Simulation summary

With HSE06@PBE, we obtain for the (100) surface of SiGeO4 [P-421m] (6.5 Å film) a CBM depth below vacuum of 5.18 eV.